We ran DFT-HSE06 on the neutral Pd vacancy (6-fold site) in monoclinic Ca2Pd3Sb2 (space group C2/m, no. 12) (28-atom supercell, elemental reference states) (remark: doubtful: it includes the strain energy of another functional's geometry) and found that its E_form is 1.59 eV. When the neutral Ag vacancy in rhombohedral Mg4Ag2Cu (space group R-3m, no. 166) (28-atom supercell, elemental reference states) is calculated with r2SCAN+SOC, the E_form is 0.85 eV. When a neutral Sr vacancy (13-fold site) in Sr4ZnIn (space group P4/mmm) (24-atom cell, from the pure elements) is calculated with DFT-r2SCAN, the E_form is 1.53 eV. When the neutral N interstitial in monoclinic ZrAsS (space group C2/m, no. 12) (30-atom supercell, elemental reference states) is calculated with rMS-RPBEl (remark: doubtful: it includes the strain energy of another functional's geometry), the E_form is 1.27 eV. When the neutral Ca vacancy in tetragonal CaCu4Si3 (space group P4/mmm, no. 123) (32-atom supercell, elemental reference states) is calculated with r2SCAN+D3(BJ), the E_form is 4.16 eV. When a neutral P antisite on the As site (site 2 of 3) in triclinic In6N2PAs3 (space group P1, no. 1) (24-atom supercell, elemental reference states) is calculated with DFT-PBEsol, the E_form is -0.05 eV. When the neutral N vacancy (next to 6 Ti) in tetragonal Ti4NbCN4 (space group I4/mmm, no. 139) (50-atom supercell, elemental reference states) is calculated with r2SCAN+SOC (remark: doubtful: it includes the strain energy of another functional's geometry), the E_form is 2.94 eV. We ran DFT-HSE06 on the neutral P vacancy (next to 2 B) in monoclinic GaB3N2P2 (space group Cm, no. 8) (32-atom supercell, elemental reference states) (remark: doubtful: it includes the strain energy of another functional's geometry) and found that its E_form is 1.63 eV. When the neutral C vacancy in hexagonal Zr4AuSnC2 (space group P-6m2, no. 187) (32-atom supercell, elemental reference states) is calculated with MACE-MPA-0 (machine-learned potential), the E_form is 2.69 eV. We ran DFT-r2SCAN on a neutral Au antisite on the Co site in rhombohedral AuCoO2 (space group R-3m, no. 166) (28-atom supercell, elemental reference states) and found that its E_form is 5.90 eV. When the neutral Se vacancy in a sheet of Ni5SiSe2 (32-atom supercell, elemental reference states) is calculated with DFT-r2SCAN, the E_form is 2.16 eV. We ran vdW-DF2 on the neutral Zn vacancy in tetragonal TiNi9Zn2 (space group P4/mmm, no. 123) (48-atom supercell, elemental reference states) (remark: doubtful: it includes the strain energy of another functional's geometry) and found that its E_form is 0.86 eV. We ran DFT-HSE06 on a neutral Se antisite on the Al site (site 1 of 2) in triclinic ZnAl2SeTe3 (space group P1, no. 1) (35-atom supercell, elemental reference states) (remark: doubtful: it includes the strain energy of another functional's geometry) and found that its E_form is 3.46 eV. We ran MACE-MPA-0 (machine-learned potential) on the neutral H interstitial in trigonal Al3BN2P2 (space group P3m1, no. 156) (32-atom supercell, elemental reference states) and found that its E_form is 0.58 eV. When the neutral I vacancy (next to 2 Ge) in tetragonal Cs2GeI4 (space group I4/mmm, no. 139) (35-atom supercell, elemental reference states) is calculated with PET-OMat-S+D3(BJ) (machine-learned potential), the E_form is 2.11 eV. When the neutral Mn vacancy in a sheet of MnAsSe4 (36-atom supercell, elemental reference states) is calculated with PET-OMat-S (machine-learned potential), the E_form is 3.91 eV. We ran r2SCAN+D3(BJ)-ATM+SOC on the neutral Sn vacancy (site 3 of 4) in trigonal Sn4PtS9Se (space group P3m1, no. 156) (45-atom supercell, elemental reference states) (remark: doubtful: it includes the strain energy of another functional's geometry) and found that its E_form is 3.56 eV. We ran PET-OMat-S (machine-learned potential) on the neutral Ga self-interstitial in monoclinic Ga8Al3 (space group C2/m, no. 12) (44-atom host supercell, Ga-rich regime) and found that its E_form is 0.56 eV. We ran DFT-r2SCAN on a neutral Sc antisite on the Sn site (next to 4 Sc and 8 Sn) in tetragonal LaScSn6 (space group P4/mmm, no. 123) (32-atom supercell, elemental reference states) (remark: doubtful) and found that its E_form is -1.59 eV. We ran MACE-MPA-0 (machine-learned potential) on a neutral Pt vacancy (site 2 of 4) in V2Pt9Ag (space group P4/mmm) (24-atom cell, from the pure elements) and found that its E_form is 1.80 eV. We ran DFT-r2SCAN on the neutral C interstitial in orthorhombic RuIrO4 (space group Cmmm, no. 65) (24-atom supercell, elemental reference states) (remark: doubtful) and found that its E_form is 3.79 eV. When the neutral Pr vacancy in tetragonal PrCoGe (space group P4/nmm, no. 129) (24-atom supercell, elemental reference states) is calculated with DFT-PBEsol (remark: doubtful), the E_form is 3.01 eV. When a neutral O interstitial in CdZnIn4O8 (space group C2/m) (28-atom cell, from the pure elements) is calculated with DFT-PBEsol, the E_form is 1.39 eV. When a neutral Rb antisite on the Cs site in monoclinic ordered Cs0.25Rb0.25K0.5Cl (space group P2/m, no. 10) (32-atom supercell, elemental reference states) is calculated with DFT-r2SCAN, the E_form is -0.02 eV. When the neutral Se vacancy (site 3 of 6) in monoclinic TaMo3Se6Te2 (space group Cm, no. 8) (24-atom supercell, elemental reference states) is calculated with DFT-HSE06 (remark: doubtful: it includes the strain energy of another functional's geometry), the E_form is 2.81 eV. When the neutral N self-interstitial in orthorhombic Sc2InN3 (space group Pmmm, no. 47) (24-atom supercell, elemental reference states) is calculated with DFT-PBEsol, the E_form is 3.15 eV. When the neutral Ga vacancy (site 1 of 2) in rhombohedral ordered Ga0.5Al0.5P0.125As0.875 (space group R3, no. 146) (32-atom supercell, elemental reference states) is calculated with DFT-HSE06 (remark: doubtful: it includes the strain energy of another functional's geometry), the E_form is 3.79 eV. We ran DFT-r2SCAN on the neutral C vacancy in tetragonal MgCoNi2C (space group P4/mmm, no. 123) (30-atom supercell, elemental reference states) and found that its E_form is 0.07 eV. When the neutral Sr self-interstitial in monoclinic SrCa3Zn (space group Cm, no. 8) (30-atom supercell, elemental reference states) is calculated with PET-OMAD-S (machine-learned potential), the E_form is 0.99 eV. When the neutral B interstitial in hexagonal Y6PdIn2 (space group P-62m, no. 189) (27-atom supercell, elemental reference states) is calculated with PET-OMat-S (machine-learned potential), the E_form is 0.28 eV. We ran MACE-MPA-0 (machine-learned potential) on a neutral Mo antisite on the W site in orthorhombic NbW2Mo3 (space group Cmmm, no. 65) (36-atom supercell, elemental reference states) and found that its E_form is -0.03 eV. When a neutral Ca antisite on the Co site in rhombohedral CaCoC2O6 (space group R-3, no. 148) (40-atom supercell, elemental reference states) is calculated with DFT-HSE06 (remark: doubtful: it includes the strain energy of another functional's geometry), the E_form is -3.37 eV.